DFT results

copper aluminate spinel / PBEsol+DMFT / largest long-lived d-shell local moment in the paramagnetic state: 0.946 Bohr magnetons / largest equal-time local magnetic moment of any d shell: 0.975 Bohr magnetons
tetragonal Ni₄Ta₃ (I4/mmm, No. 139), -1% uniaxial strain along [100] / PBEsol+DMFT / largest long-lived d-shell local moment in the paramagnetic state: 0.044 Bohr magnetons / largest equal-time local magnetic moment of any d shell: 1.041 Bohr magnetons / mass enhancement factor: 1.134
orthorhombic NbHf₃O₈ (Cmmm, No. 65), +4.5% uniaxial strain along [010] / PBEsol+DMFT / largest long-lived d-shell local moment in the paramagnetic state: 0.941 Bohr magnetons / largest equal-time local magnetic moment of any d shell: 1.484 Bohr magnetons
ilmenite cadmium titanate / PBEsol+DMFT / largest long-lived d-shell local moment in the paramagnetic state: 0.016 Bohr magnetons / largest equal-time local magnetic moment of any d shell: 1.167 Bohr magnetons
V2CrRuN4 (P3m1) / PBEsol+DMFT / largest long-lived d-shell local moment in the paramagnetic state: 0.274 Bohr magnetons / largest equal-time local magnetic moment of any d shell: 1.900 Bohr magnetons / mass enhancement factor: 1.303
monoclinic NiMn₂PdPt₂Ru₂ (C2/m, No. 12) / PBEsol+DMFT / largest long-lived d-shell local moment in the paramagnetic state: 3.419 Bohr magnetons / largest equal-time local magnetic moment of any d shell: 3.631 Bohr magnetons
L10 CoPt (P4/mmm) / PBEsol+DMFT / largest long-lived d-shell local moment in the paramagnetic state: 1.222 Bohr magnetons / largest equal-time local magnetic moment of any d shell: 1.781 Bohr magnetons / mass enhancement factor: 2.735
InCuFe2Se4 (I-42m) / PBEsol+DMFT / largest long-lived d-shell local moment in the paramagnetic state: 3.002 Bohr magnetons / largest equal-time local magnetic moment of any d shell: 3.113 Bohr magnetons